{"formula": "Nb6BiSb", "sg": "Pm-3", "xc": "HSEsol", "density of states N(E) averaged over approximately EF ± 0.4 eV [states/eV per atom]": 0.344}
{"formula": "Ti6Nb2CN", "sg": "Fm-3m", "xc": "DFT-LDA", "density of states N(E) averaged over approximately EF ± 0.4 eV [states/eV per atom]": 0.830}
{"formula": "Hf2PdPt3Au2", "sg": "C222", "xc": "vdW-DF2", "density of states N(E) averaged over approximately EF ± 0.4 eV [states/eV per atom]": 0.346, "mixing enthalpy with respect to I4/mmm HfPd2Au and I4/mmm HfPt2Au [meV atom⁻¹]": -8.502}
{"formula": "ordered BaTa0.5Nb0.5O3", "sg": "Fm-3m", "xc": "TPSS", "density of states N(E) averaged over approximately EF ± 0.4 eV [states/eV per atom]": 0.266}
{"formula": "TaAu", "sg": "P4/nmm", "case": "4 + 4 superlattice", "xc": "HSE06 hybrid DFT", "density of states N(E) averaged over approximately EF ± 0.4 eV [states/eV per atom]": 0.451}
{"formula": "antiperovskite Ti3InN", "xc": "WC", "density of states N(E) averaged over approximately EF ± 0.4 eV [states/eV per atom]": 1.098}
{"formula": "Pt3Zn", "sg": "Fmmm", "xc": "SCAN+rVV10", "density of states N(E) averaged over approximately EF ± 0.4 eV [states/eV per atom]": 0.929}
{"formula": "Rh3Pd3Zn3InGa2", "sg": "Cmm2", "xc": "r2SCAN meta-GGA", "density of states N(E) averaged over approximately EF ± 0.4 eV [states/eV per atom]": 0.329, "highest zone-center phonon frequency of the computed cell [cm⁻¹]": 233.8, "mixing enthalpy with respect to P4mm RhPdZnGa and P4mm RhPdZnIn [meV atom⁻¹]": 17.54}
{"formula": "Y3PdLiAg", "sg": "I4/mmm", "xc": "optB88-vdW", "density of states N(E) averaged over approximately EF ± 0.4 eV [states/eV per atom]": 0.859}
{"formula": "NbV5N3", "sg": "Cm", "xc": "DFT-LDA", "density of states N(E) averaged over approximately EF ± 0.4 eV [states/eV per atom]": 0.619}
{"formula": "PdPt7Si4", "sg": "I-42m", "xc": "mBEEF", "density of states N(E) averaged over approximately EF ± 0.4 eV [states/eV per atom]": 0.254}
{"formula": "MgMnPt2", "sg": "Cmmm", "xc": "r2SCAN meta-GGA", "density of states N(E) averaged over approximately EF ± 0.4 eV [states/eV per atom]": 0.261, "spin polarization near EF [%]": -9.28, "highest zone-center phonon frequency of the computed cell [cm⁻¹]": 310.0, "largest atomic spin magnetic moment [Bohr magnetons]": 4.165}
{"formula": "V5Ru3", "sg": "Cmmm", "xc": "HSE12", "density of states N(E) averaged over approximately EF ± 0.4 eV [states/eV per atom]": 0.500}
{"formula": "ordered Ta0.5Nb0.5N", "sg": "P31m", "xc": "DFT-LDA", "remark": "doubtful", "density of states N(E) averaged over approximately EF ± 0.4 eV [states/eV per atom]": 0.126}
{"formula": "Mg2RhAl2In", "sg": "C2/m", "xc": "HSE06 hybrid DFT", "density of states N(E) averaged over approximately EF ± 0.4 eV [states/eV per atom]": 0.289, "highest zone-center phonon frequency of the computed cell [cm⁻¹]": 417.1}
{"formula": "Ga4N2AsSb", "sg": "Pmm2", "xc": "WC", "density of states N(E) averaged over approximately EF ± 0.4 eV [states/eV per atom]": 0.188}
{"formula": "Al3Si2N3O4", "sg": "I-4m2", "xc": "DFT (PBEsol)", "density of states N(E) averaged over approximately EF ± 0.4 eV [states/eV per atom]": 0.197}
{"formula": "NdInO", "sg": "P4/nmm", "xc": "HSE06 hybrid DFT", "density of states N(E) averaged over approximately EF ± 0.4 eV [states/eV per atom]": 0.335, "spin polarization near EF [%]": -0.22, "largest atomic spin magnetic moment [Bohr magnetons]": 2.872}
{"formula": "delta-WN", "sg": "P-6m2", "experiment": "WN (phase not stated): Young's modulus 390 GPa (single crystal)", "xc": "r2SCAN meta-GGA", "density of states N(E) averaged over approximately EF ± 0.4 eV [states/eV per atom]": 0.511, "Hill shear modulus [GPa]": 177.9, "E_VRH [GPa]": 464.9, "second-order elastic constant C11 [GPa]": 681.7, "second-order elastic constant C12 [GPa]": 201.3, "second-order elastic constant C13 [GPa]": 281.3}
{"formula": "Sc2BiGaO", "sg": "P4/mmm", "xc": "rMS-RPBEl", "density of states N(E) averaged over approximately EF ± 0.4 eV [states/eV per atom]": 0.650}
{"formula": "YLuSbTe", "sg": "C2/m", "xc": "r2SCAN meta-GGA", "density of states N(E) averaged over approximately EF ± 0.4 eV [states/eV per atom]": 0.390, "highest zone-center phonon frequency of the computed cell [cm⁻¹]": 177.9, "mixing enthalpy with respect to R-3m Y2SbTe and R-3m Lu2SbTe [meV atom⁻¹]": -0.132}
{"formula": "PtCuAsS2", "sg": "Cmc2_1", "xc": "r2SCAN meta-GGA", "density of states N(E) averaged over approximately EF ± 0.4 eV [states/eV per atom]": 0.182, "highest zone-center phonon frequency of the computed cell [cm⁻¹]": 370.7}
{"formula": "Sc2ZrInN", "sg": "P4/mmm", "xc": "DFT (PBEsol)", "density of states N(E) averaged over approximately EF ± 0.4 eV [states/eV per atom]": 0.529, "highest zone-center phonon frequency of the computed cell [cm⁻¹]": 523.8}
{"formula": "LaRuCo2", "sg": "C2/m", "xc": "r2SCAN meta-GGA", "density of states N(E) averaged over approximately EF ± 0.4 eV [states/eV per atom]": 0.770, "spin polarization near EF [%]": -36.30, "largest atomic spin magnetic moment [Bohr magnetons]": 1.553}
{"formula": "TaVMn4Ga2", "sg": "I4/mmm", "xc": "DFT (PBEsol)", "remark": "doubtful", "density of states N(E) averaged over approximately EF ± 0.4 eV [states/eV per atom]": 0.663, "spin polarization near EF [%]": -58.87, "Hill shear modulus [GPa]": 101.5, "E_VRH [GPa]": 261.1, "highest zone-center phonon frequency of the computed cell [cm⁻¹]": 309.8, "largest atomic spin magnetic moment [Bohr magnetons]": 1.367}
{"formula": "Sn2CrMoS8", "sg": "P3m1", "xc": "WC", "remark": "not the ground state", "density of states N(E) averaged over approximately EF ± 0.4 eV [states/eV per atom]": 0.238, "spin polarization near EF [%]": 37.11, "largest atomic spin magnetic moment [Bohr magnetons]": 2.214}
{"formula": "Ge3La2S6", "sg": "R3m", "xc": "rVV10", "density of states N(E) averaged over approximately EF ± 0.4 eV [states/eV per atom]": 0.296, "Hill shear modulus [GPa]": 15.42, "E_VRH [GPa]": 39.67, "second-order elastic constant C11 [GPa]": 62.67, "second-order elastic constant C12 [GPa]": 27.47, "second-order elastic constant C13 [GPa]": 17.33}
{"formula": "La2GaSi3", "sg": "C2", "xc": "vdW-DF2", "density of states N(E) averaged over approximately EF ± 0.4 eV [states/eV per atom]": 0.467}
{"formula": "TiTe3", "sg": "P2_1/m", "xc": "r²SCAN+D3(BJ)-ATM", "density of states N(E) averaged over approximately EF ± 0.4 eV [states/eV per atom]": 0.334}
{"formula": "Ni3Au3Ag2", "sg": "Fmm2", "xc": "AM05", "remark": "doubtful", "density of states N(E) averaged over approximately EF ± 0.4 eV [states/eV per atom]": 1.200, "spin polarization near EF [%]": -33.68, "largest atomic spin magnetic moment [Bohr magnetons]": 0.330}
{"formula": "VIr", "sg": "C2/m", "xc": "vdW-DF3-opt2", "density of states N(E) averaged over approximately EF ± 0.4 eV [states/eV per atom]": 1.094}
{"formula": "In10PN", "sg": "P2/m", "case": "in the Y10PN lattice", "xc": "AM05", "density of states N(E) averaged over approximately EF ± 0.4 eV [states/eV per atom]": 0.462}